Calculated properties

With HSE, we obtain for AuInBi [P6_3mc, #186] a calculated band gap of 0.00 eV. Calculations on TiP4 [C2/c] with r²SCAN yield a V/N of 17.2 Å^3/atom.